Simulation summary

Formula & Space group & Case & Method & Remark & Result \\
\hline
rhombohedral B₅PAsSb₃ & R3m & +1.5% biaxial strain parallel to (10-10), zero out-of-plane strain & HSE06 hybrid DFT & - & lowest q = 0 optical phonon frequency ν_opt (minus sign if imaginary) 73.34 cm-1 \\
trigonal SrMg₂S₃ & P-3m1 & - & GGA-PBEsol & - & incompressibility 68 GPa \\
Ca3Se2Te & P-3m1 & - & DD-RSH-CAM & - & computed band-gap energy 2.78 eV \\
SnGeSi6 & P-42m & +2.4% biaxial strain in the (001) plane & PET-OMAD-S (machine-learned potential) & - & strain energy 8.918 meV atom⁻¹; half-trace of the in-plane stress tensor (compression negative) 2.628 GPa \\
hexagonal Ti₂Sn & P6₃/mmc & (0001) in-plane biaxial strain of +1.5% & r2SCAN meta-GGA & - & DOS within ~0.2 eV of EF 0.497 states/eV per atom; strain energy 7.733 meV atom⁻¹; half-trace of the in-plane stress tensor (compression negative) 4.357 GPa \\
hexagonal RbYS₂ & P6₃/mmc & (10-10) in-plane biaxial strain of +1.5% & r2SCAN meta-GGA & - & strain energy 3.516 meV atom⁻¹; half-trace of the in-plane stress tensor (compression negative) 1.343 GPa \\
orthorhombic Sr₃BrCl₅ & Amm2 & - & DFT-LDA & doubtful & mh* (harmonic average over directions) 2.107 mₑ \\
hexagonal YZrAl₆ & P-6m2 & - & PET-OMat-S (machine-learned potential) & without LO-TO splitting & top zone-centre optical mode 321 cm-1 \\